* Co2InNa3O6 (space group C2/m, #12): LDA ΔE_mix vs. R-3m NaCoO2 and R-3m NaInO2 67.16 meV/atom